Simulation summary

PBEsol+D3 predicts that ordered In0.5Al0.5Sb (space group P3m1, trigonal) has a calculated band gap of 0.33 eV. WC predicts that Li2ZnO2 (space group P-3m1, trigonal) has a calculated band gap of 3.06 eV. GGA-PBE predicts that a two-dimensional crystal of InGaSeTe (bilayer, parallel stacking, Te over In) has a calculated band gap of 1.02 eV. LDA gives a two-dimensional crystal of NbSSe (parallel-stacked bilayer with Se in the hollow position) a calculated band gap of 0.00 eV. GGA-PBE predicts that SrCaCo2O4 (space group P4/mmm, tetragonal) ((1,1) superlattice) has a calculated band gap of 0.00 eV. r2SCAN+rVV10 gives Mo2SSeTe2 (space group P3m1) a calculated band gap of 0.47 eV. GGA-PBE gives marcasite-type FeSe2 (space group Pnnm, orthorhombic) a calculated band gap of 0.37 eV. Experimentally, it has a band gap of 1.0 eV (orthorhombic). GGA-PBEsol gives ordered Zn0.5Cd0.5O (space group P-4m2, tetragonal) a calculated band gap of 0.00 eV. GGA-PBE predicts that HgPbMg2Se4 (space group P3m1, trigonal) ((2,2) superlattice) has a calculated band gap of 0.53 eV. PW91 predicts that HfVCN (space group P4/mmm, tetragonal) (remark: doubtful) has a calculated band gap of 0.00 eV. rSCAN predicts that TaNb5C3N3 (space group P31m, trigonal) ((1,1) superlattice) has a calculated band gap of 0.00 eV. revTPSS predicts that MoW3 (space group R-3m) has a calculated band gap of 0.00 eV.